Simulation summary

We ran PBEsol on FeRu (P4/nmm) and found that its net magnetic moment μ is 1.10 μ_B/atom. When Cr$_2$PBr$_2$I (Pmm2, no. 25) (+1.5% shear strain between [100] and [001]) is calculated with rev-vdW-DF2, the net magnetic moment μ is 1.00 μ_B/atom. When YNiGa3 (Pnma) is calculated with PBE, the net magnetic moment μ is 0.00 μ_B/atom. We ran LAK on Bi$_2$FeAlO$_6$ (C2/m, no. 12) (remark: doubtful) and found that its net magnetic moment μ is 0.26 μ_B/atom. When EuNb$_6$Cd$_2$Sn$_4$ (P6/mmm, no. 191) is calculated with PBE+U, the net magnetic moment μ is 0.57 μ_B/atom. We ran revPBE on Cs$_2$TlMnCl$_6$ (Fm-3m, no. 225) and found that its net magnetic moment μ is 0.40 μ_B/atom. When CaTiCo$_{10}$ (P6/mmm, no. 191) (-4.5% biaxial strain in the (0001) plane, other dimensions held) is calculated with PBE (remark: doubtful), the net magnetic moment μ is 1.08 μ_B/atom. We ran LDA on VTeSe (P3m1, no. 156) (on the lattice of NiTeSe) and found that its net magnetic moment μ is 0.41 μ_B/atom. We ran PBE on MnVO$_4$ (Cmmm, no. 65) (+2% biaxial strain in the (001) plane) (remark: doubtful) and found that its net magnetic moment μ is 0.61 μ_B/atom. We ran RPBE on TiMn5Sn2 (Amm2) (remark: doubtful) and found that its net magnetic moment μ is 1.24 μ_B/atom. We ran r²SCAN on V$_2$STe$_2$ (P3m1, no. 156) and found that its net magnetic moment μ is 0.00 μ_B/atom. When CrFeNi$_2$ (Pmmm, no. 47) (+0.8% biaxial strain in the (001) plane) is calculated with PBE, the net magnetic moment μ is 0.00 μ_B/atom. We ran PBE on MnNi$_3$B$_2$C$_2$ (P-6m2, no. 187) and found that its net magnetic moment μ is 0.11 μ_B/atom. We ran LDA on CdNi$_2$O$_4$ (Fd-3m, no. 227) (+1.5% biaxial strain in the (110) plane) and found that its net magnetic moment μ is 0.26 μ_B/atom. We ran PBE on Y$_2$Mn$_2$O$_3$S$_3$ (P-4m2, no. 115) and found that its net magnetic moment μ is 0.73 μ_B/atom. We ran r²SCAN on MgMn$_3$F$_8$ (Immm, no. 71) and found that its net magnetic moment μ is 0.42 μ_B/atom.